DFT results

Calculations on tungsten replacing aluminum (WAl) in zinc blende aluminium arsenide with DD-RSH-CAM (remark: spin-orbit coupling matters here, and is left out; less sure for a partly filled d or f shell) yield a donor level (0/1+) above Ev of 1.39 eV, a donor level (0/1+) below Ec of 0.85 eV, an acceptor level (1-/0) above Ev of 1.98 eV and an acceptor level (1-/0) below Ec of 0.26 eV. Calculations on Heusler ScPd2Sn (space group Fm-3m) (at the r2SCAN equilibrium geometry) with r2SCAN + SOC + Boltzmann transport with a constant relaxation time (remark: the same calculation in r2SCAN missed its lab check on Hall coefficients for a constant mean free path) yield an ordinary low-field Hall coefficient RH at 295 K (negative for electrons) of 3.52 ×10⁻¹⁰ m³/C. Calculations on the gas-phase reaction Mo(cod)(CO)4 → Mo(CO)4 + cod (cod: 1,5-cyclooctadiene) with a collision-limit estimate on ωB97M-V//PBE0-D3(BJ) (remark: not checked against measurements) yield an upper bound on log10(k∞/s⁻¹) at 200 °C of -4.7, an upper bound on log10(k∞/s⁻¹) at 300 °C of -0.3 and an upper bound on log10(k∞/s⁻¹) at 400 °C of 2.8. Calculations on one Ne atom in Si4O5N2 (amorphous) (lowest-energy interstitial site of one cell, centre 3.2 Å from the nearest pristine host atom, shortest contact with the host Ne···O 3.20 Å) with r2SCAN+rVV10 (remark: not checked against measurements; a learned potential made the glass) yield an E(host + dissolved gas) − E(host) − E(free gas) of -0.17 eV and a zero-point correction to the dissolution energy of 0.01 eV. With DFT-LDA, we obtain for TiO2 in the rutile structure with Al on 2 of the Ti sites and 1 O site left vacant in 16 formula units (most stable configuration found, (110)-oriented film coherently strained on MoO2, P1 symmetry, ideal rutile axes with a ≤ b) (remark: not checked against measurements; the rutile cell can't hold a distortion that may lower it; functionals disagree on whether it's polar; for one orientation of the dopants; undoped rutile TiO2 comes out much too soft; includes local shifts around the defects) an average polar shift of Ti in the a direction of 0.031 Å, an average polar displacement of Ti along b of 0.035 Å and a site-averaged Ti polar displacement δc of 0.012 Å. Calculations on a free-standing (110) film of 8 cation layers cut from monoclinic (P21/c) Hf0.5Zr0.5O2 (Hf and Zr in alternate planes, at +1.5% biaxial strain, bare) with one-shot HSE06 on r2SCAN+rVV10 orbitals and geometries (remark: not checked against measurements) yield a surface formation energy (mean of both faces, relative to the equally strained crystal) of 1.40 J/m2, an energy difference ΔE relative to the undeformed monoclinic (P21/c) bulk crystal of 442.9 meV per cation and a bulk energy difference ΔE (equally strained parent crystal minus unstrained monoclinic P21/c) of 12.9 meV per cation. With r2SCAN+rVV10, we obtain for tetrakis(tert-butoxo)hafnium adsorbed on Cu native-oxide surrogate, Cu2O(100) with 5.6 bridging OH per square nanometer (simulation cell cross-section 1.43 nm²) (remark: crowded by its periodic images; includes a rearrangement of the surface) a change in the cell's dipole moment on adsorption (positive if its positive end points outward) of 0.18 e Å, a zero-point energy correction to the adsorption energy of 0.08 eV and an adsorption entropy from harmonic vibrational frequencies at 250 °C and 1 bar of -293 J/(mol K). With RPBE, we obtain for substitutional Mn on Rh sites at the RhAl(110)/O-terminated α-quartz SiO2(0001) coincidence interface (1 solute per 1.25 nm², 10:6 surface unit cell match, twist angle 0°, SiO2 strain 0.9% and -1.1%) (remark: not checked against measurements; an idealized interface, with no sites tried inside the SiO2; the partner has distorted) a ΔE_seg for the lowest-energy segregation site, bulk RhAl substitutional reference (negative = attractive) of -2.61 eV. With PBE0-D3(BJ)/SMD//B3LYP-D4, we obtain for Si–O bond cleavage in the silicon oxynitride cluster model Si(NHSiH3)2(OH)-OSiH3 by OH⁻ in aqueous solution (associative pathway, 3 additional explicit waters, etchant concentration 1 mol/L) (remark: this method missed its lab check; the change with temperature is unreliable) a log10 of the pseudo-first-order Eyring rate constant per bond in s⁻¹ at 80 °C and 1 mol/L etchant of 4.8. With transition-state theory on optB88-vdW//r2SCAN+rVV10, we obtain for the reaction O-H* + WCl5 → O-WCl4* + HCl on methylated amorphous SiO2 (a model of SiOCH), with 2.8 Si-CH3 and 1.4 OH per nm² (1.45 nm² cell, gas at 10 Pa) (remark: r2SCAN+rVV10 missed its lab check on sticking probabilities; one patch of a glass that a learned potential made; the slab may have a lower form) a lg(r_net / s⁻¹) per site, competing pathways excluded, T = 150 °C of 3.5, a lg(r_net / s⁻¹) per site, competing pathways excluded, T = 250 °C of 2.6, a lg(r_net / s⁻¹) per site, competing pathways excluded, T = 350 °C of 2.0 and a lg(r_net / s⁻¹) per site, competing pathways excluded, T = 450 °C of 1.6. With r2SCAN-D4/SMD//B3LYP-D4, we obtain for the aqueous cleavage of the Ge-Ge bond of GeF3-GeH3 (a cluster model of germanium) by HF2⁻ (3 further explicit waters, etchant at 1 mol/L, associative path) (remark: this method missed its lab check) a free energy of TS4 (2 hydrogen transfers) relative to the isolated reactants at 25 °C of 99.5 kJ/mol and a relative free energy of the product complex (PC) at 25 °C, with the sum of the isolated reactants set to zero of -15.4 kJ/mol. With transition-state theory on rev-vdW-DF2//r2SCAN+rVV10, we obtain for the reaction O-H* + RuO4 → O-RuO3(OH)* on amorphous WO3 slab with a surface OH density of 4.1 per nm², modeling the native oxide on tungsten (in-plane cell area 1.46 nm², pressure of the gas 10 Pa) (remark: this method missed its lab check on sticking probabilities; a lower path may exist; one patch of a glass that a learned potential made; with estimated vibrations) a lg(k/s⁻¹) for the reaction starting from the adsorbed state, 250 °C of 1.0. Calculations on the reaction HfCp(NMe2)3 → Hf(C5H5)(NMe2)2* + NMe2* (HfCp(NMe2)3 = (cyclopentadienyl)tris(dimethylamido)hafnium) at a full inhibitor layer of ethanol (bound by EtOH → C2H5O* + ½ H2; 4.7 per nm²) on clean copper (111) surface (in-plane cell area 1.48 nm², pressure of the gas 10 Pa) with transition-state theory on optB88-vdW//r2SCAN+rVV10 (remark: not checked against measurements; a surface atom is drawn up, over an unknown barrier; an unconfirmed saddle; includes a rearrangement of the surface; the inhibitors move aside, over an unknown barrier; the product can fall back, so it assumes a further step that takes 1 s; with estimated vibrations) yield a lg(r_net / s⁻¹) per site, competing pathways excluded, T = 150 °C of -17.2, a lg(r_net / s⁻¹) per site, competing pathways excluded, T = 250 °C of -17.2 and a lg(r_net / s⁻¹) per site, competing pathways excluded, T = 350 °C of -17.2. With r²SCAN, we obtain for tetragonal (P42/nmc) Hf0.5Zr0.5O2:Be with Be at a cation-site fraction of 3.12% and compensating V_O at an O-site fraction of 1.56% (σ = 0, single SQS configuration, Zr16Hf15BeO63) (remark: the same calculation in r2SCAN+rVV10 missed its lab check; the tetragonal cell is distorted, and is tetragonal only on average; the cell is held, and may deform if free) a mean static k value at fixed strain of 42.8, a lowest principal static dielectric constant at constant strain of 19.7, an ε2^S (static, ε1^S ≤ ε2^S ≤ ε3^S, principal values) of 45.9 and a largest principal static εr at constant strain of 62.7. With PBE0-D3(BJ)//ωB97X-D3(BJ), we obtain for e + SiF(NCO) → NCO + SiF+ + 2e (dissociative ionization, gas phase) (remark: not checked against measurements) a 0 K thermochemical threshold energy of 12.39 eV. With r2SCAN+rVV10 with HSE06 band edges, we obtain for interstitial Ru in monoclinic As2Se3 (space group P21/c) (remark: a lower state may be missing; less sure for a partly filled d or f shell; a charge may not be stable) a double acceptor level (2-/1-) above Ev of 1.30 eV and a double acceptor level (2-/1-) below Ec of 0.69 eV. Calculations on titanium disilicide (TiSi2) (space group Cmcm) (Si excess of 0.2 at.%) with PBEsol + dilute-defect thermodynamics (remark: the same calculation in r2SCAN missed its lab check on diffusion in compounds; a lower path may exist) yield a Q_eff (E_f + Em) for diffusion via Ti vacancies, ∥ a, 300 °C of 4.02 eV, a Q2V,eff (∥ a, 300 °C), E_f,2V + Em,2V of 3.84 eV and an apparent activation energy of a-axis diffusion by the Ti interstitial mechanism at 300 °C, including defect formation and migration of 8.08 eV. With r²SCAN, we obtain for an O atom (bonded to 1 In, 1 Ga and 2 Zn at 1.86 to 2.31 Å) in InGaZnO4 quenched into the amorphous state at 270 K ps⁻¹ (sample 8, generated by quenching, no defect introduced) (remark: such values missed their lab check; a learned potential made the glass) a NQCC C_Q for ¹⁷O of -3.14 MHz and an EFG tensor asymmetry of 0.49. Calculations on the reaction B-C + H2O → B-OH + H-C of one molecule with one B-C bond in a-SiBCN containing 8 at.% H (Si28B24N54C8H10 cell) (for a single B–C bond of 1.61 Å chosen as representative, the attacked B having 2 N and 1 C nearest neighbours and the leaving C having 1 B and 3 Si, at 102°, 110° and 132° to the bond) with rev-vdW-DF2 on r2SCAN+rVV10 geometries (remark: barely checked against measurements; the glass is a bond-switching model; other bonds change too; this glass's gap and easiest reactions may be those of defects; probably about 0.2 eV too low, to judge by coupled cluster on molecules; a higher saddle may lie on the way) yield a transition state energy ETS (referenced to the free gas and pristine glass) of 0.92 eV and a barrier height from the molecule's lowest-energy configuration adjacent to the bond of 1.55 eV. With PBEsol ΔSCF on r2SCAN+rVV10 geometries, we obtain for an N atom (bonded to H, C and N) of intact adsorbed benzotriazole on bare RuAl(110) surface (surface coverage 1.00 nm⁻²) (remark: not checked against measurements) a core-level N 1s binding-energy shift (relative to N bonded to H, C and N in gaseous benzotriazole, after adding the adsorbate-free surface's work function) of -1.93 eV. Calculations on IrF* dissociation to Ir* and F* on the Ir(111) surface with harmonic transition-state theory on rev-vdW-DF2 (remark: this method missed its lab check on barriers) yield a log10 of the forward rate coefficient in s⁻¹ at 200 °C of -1.9, a log10 of the forward rate coefficient in s⁻¹ at 300 °C of 0.6, a log10 of the forward rate coefficient in s⁻¹ at 400 °C of 2.4 and a log10 kb (s⁻¹ per site, unit coverages) at 300 °C of 12.8. With r²SCAN, we obtain for an O atom (bonded to 4 In; 3.18 Å from the defect) at an O vacancy holding one H (charge -1; as H on metal; the missing O was bonded to 3 In and 1 Zn; nearest metals Zn at 1.7 Å, In at 2.1 Å, In at 2.4 Å, In at 2.5 Å and In at 3.5 Å) in amorphous In-Ga-Zn oxide (In:Ga:Zn = 3:1:2) (remark: such values missed their lab check; a learned potential made the glass; it may ionize in a larger cell; metals trap two of the electrons, and in HSE06 such forms are almost never as stable as charge +1) a NQCC C_Q for ¹⁷O of 1.78 MHz and an EFG tensor asymmetry of 0.85. Calculations on one He atom in porous OSG (SiCOH) with CH3/Si = 2/3 (Si27C18O45H54 cell) (lowest-energy interstitial site of one cell, centre 2.78 Å from the nearest pristine host atom, shortest contact with the host He···H 2.80 Å) with r2SCAN on r2SCAN+rVV10 geometries (remark: not checked against measurements; the glass is a bond-switching model) yield an E(host + dissolved gas) − E(host) − E(free gas) of 0.00 eV. Calculations on L12 NbRu3 with r2SCAN + Boltzmann transport with electron-phonon scattering (remark: this method missed its lab check) yield an intrinsic (phonon-limited) resistivity ρ at 295 K of 12.8 micro-ohm cm and an electron mean free path at 295 K, ρλ/ρph of 3.79 nm. With scalar-relativistic PBE0, we obtain for a neutral Br atom interacting with a neutral Pd atom in vacuum (lowest electronic state found, relative to the separated-atom limit) (remark: not checked against measurements) an interaction potential at an internuclear distance of 0.3 Å of 9810.2 eV, an interaction potential at an internuclear distance of 0.35 Å of 6592.4 eV, an interaction potential at an internuclear distance of 0.4 Å of 4661.6 eV, an interaction potential at an internuclear distance of 0.45 Å of 3313.1 eV, an interaction potential at an internuclear distance of 0.5 Å of 2360.2 eV and an interaction potential at an internuclear distance of 0.6 Å of 1296.1 eV. Calculations on the gas-phase reaction e + InBr3 → InBr2 + Br⁺ + 2e with CCSD(T)//ωB97X-D3(BJ) (remark: not checked against measurements) yield a 0 K thermochemical threshold energy of 14.82 eV. Calculations on trisilicon tetranitride (Si3N4) (space group P63/m) (beta-Si3N4 lattice, stretched by the same strain along two orthogonal axes in (11-20), thickness free to change) with r²SCAN (remark: past the peak, where the crystal may have given way; past the first instability in r2SCAN) yield an interatomic distance of the most elongated Si-N neighbor pair at 21% applied biaxial strain of 2.082 Å. With r2SCAN+rVV10, we obtain for the band of the rock of CH3 bonded to C (mixed with the twist of CH2 bonded to C and S; the higher in wavenumber of 2 such; one mode per cell) at the reacting site after the step EtSH → SEt* + H* (EtSH dissociates at a bond to H) on adsorbate-free Mo(110) (supercell cross-section 1.1 nm²) (remark: not checked against measurements; the product may have lower forms) an out-of-plane IR intensity per cell of 0.4 km/mol. With a collision-limit estimate on ωB97M-V//PBE0-D3(BJ), we obtain for the gas-phase reaction InBr3(OH2) → InBr3 + H2O (remark: not checked against measurements) an upper bound on log10(k∞/s⁻¹) at 200 °C of 8.4, an upper bound on log10(k∞/s⁻¹) at 300 °C of 9.8 and an upper bound on log10(k∞/s⁻¹) at 400 °C of 10.7. Calculations on indium replacing carbon (InC) in 4H-carborundum (4H phase, 1×10²⁰ cm⁻³ defects on C h sites, charge state -1, at 300 K, within the RTA, without free-carrier scattering) with HSE06 (partly with r2SCAN force constants) + T-matrix and Boltzmann transport (remark: the same calculation in r2SCAN missed its lab check on dopants that give free carriers; the defect's scattering is probably a little low; from a small supercell, whose images affect the defect strongly) yield a frequency below which phonons carry 50% of the heat of 2.6 THz and a phonon mean free path at 50% cumulative thermal conductivity of 670 nm. With r2SCAN+rVV10, we obtain for the etch step (*Ge)(*GeH)(*Si)SiF + HF(g) + H2O(g) → (*GeH)(*Si)SiF2 + *GeH + H2O(g) (HF breaking the Si-Ge back bond, with H2O as the proton's relay) on Si0.5Ge0.5(100)-(2×1):H (one H per dimer atom) (reacting Si initially bonded to F (1.61 Å), Si (2.36 Å), Ge (2.39 Å) and Ge (2.46 Å), breaking the 2.39 Å bond, cell area 1.22 nm²) (remark: one random arrangement of the alloy; the saddle covers only a later part of the step) a change in zero-point energy from the adsorbed reactant to the transition state of -0.09 eV and a vibrational zero-point correction to the saddle-point energy relative to the infinitely separated reactants of 0.07 eV. Calculations on Al(hfac)(CH3) adsorbed on Rh(111) (hfac: hexafluoroacetylacetonate) with optB88-vdW//rev-vdW-DF2 (remark: the same calculation in rev-vdW-DF2 missed its lab check) yield a reaction energy of formation from solid aluminum and the gases CH4, H2O, HF and H2 of 5.34 eV.